First-principles data

initially bare monoclinic HfO2(-111), after replacing 6.9 O per nm² by 2 Br each, 1.31 nm² cell by rev-vdW-DF2//r2SCAN+rVV10 (remark: a rebuilt layer, which a real surface needn't reach) => vacuum-level shift ΔE_vac from the unmodified surface, with the slab-interior potential as reference 1.80 eV
otherwise clean, siloxane-terminated (0001) surface of α-quartz SiO2 at an adsorbed HF coverage of 4.9 nm⁻², 1.44 nm^2 surface supercell by r2SCAN+rVV10 (remark: a rebuilt layer, which a real surface needn't reach) => vacuum-level shift ΔE_vac from the unmodified surface, with the slab-interior potential as reference -0.05 eV
initially bare α-Al2O3(0001), after replacing 5.1 O per nm² by 2 Cl each, 1.37 nm² cell by r2SCAN+rVV10 (remark: a rebuilt layer, which a real surface needn't reach) => vacuum-level shift ΔE_vac from the unmodified surface, with the slab-interior potential as reference 3.25 eV
H-passivated Si(110) (one H per top Si atom) in which 0.8 H/nm² have been swapped for F, 1.25 nm^2 surface supercell by HSE06//r2SCAN+rVV10 (remark: r2SCAN+rVV10 missed its lab check on level shifts) => vacuum-level shift ΔE_vac from the unmodified surface, with the slab-interior potential as reference 0.15 eV
HF-covered AlN(10-10) (9.7 HF/nm², initially bare), 0.93 nm^2 surface supercell by r2SCAN+rVV10 (remark: a rebuilt layer, which a real surface needn't reach) => vacuum-level shift ΔE_vac from the unmodified surface, with the slab-interior potential as reference 1.11 eV
previously adsorbate-free (110) face of rutile-structure TiO2 loaded with 3.5 HCl per square nanometer, 1.15 nm^2 surface supercell by rev-vdW-DF2//r2SCAN+rVV10 (remark: a rebuilt layer, which a real surface needn't reach; sensitive to the slab's thickness) => vacuum-level shift ΔE_vac from the unmodified surface, with the slab-interior potential as reference 0.42 eV